Computed values

Within HSE06, the vacancy–Ge complex (V_Al–Ge_Al) in sapphire (Al₂O₃) (in its lowest form at each charge) (remark: not checked against measurements) is found to have a change in charged-state formation energy at EF = VBM, q = -2, hydrostatic ΔV/V = -1.5% of 114 meV, a change in charged-state formation energy at EF = VBM, q = -2, hydrostatic ΔV/V = +1.5% of -125 meV, an E_form(ε_biax = -2%) − E_form(ε_biax = 0), (001) plane, q = -2, EF = EV of -56 meV, an E_form(ε_biax = +2%) − E_form(ε_biax = 0), (001) plane, q = -2, EF = EV of -468 meV, a change in defect formation energy at -1% strain under uniaxial stress along [100] for charge state -2, most favorable orientation, Fermi level at the VBM of -6 meV and a change in defect formation energy at +1% strain under uniaxial stress along [100] for charge state -2, most favorable orientation, Fermi level at the VBM of -80 meV.